DFT results

According to DFT-r2SCAN, Y6RhIn2 (space group P-62m) has a site moments (Rh) of 0.07 μB and a site moments (In) of -0.09 μB.

At the DFT-r2SCAN level, Ba₈In₂Ga (space group C2/m) shows a site moments (In) of -0.08 μB and a site moments (Ga) of -0.31 μB.

According to r2SCAN+U, Na₃VF₆ (space group P2₁/c) has a site moments (V) of 1.54 μB.

According to r2SCAN+U, NaLi₂UCl₆ (space group R3) has a site moments (U) of 2.72 μB.

According to DFT-r2SCAN, BaMgRhIn₂ (space group P4/mmm) has a site moments (Ba) of 0.12 μB and a site moments (Rh) of 0.19 μB.

At the r2SCAN+U level, LaCr(PO4)2 (space group P-3) shows a site moments (Cr) of 2.43 μB.

At the r2SCAN+rVV10 level, Na3YPu2Se6 (space group C2/m) shows a site moments (Pu) of 4.81 μB.

At the DFT-r2SCAN level, MgNiRhIn (space group F4̄3m) shows a site moments (Ni) of 0.21 μB and a site moments (Rh) of 0.09 μB.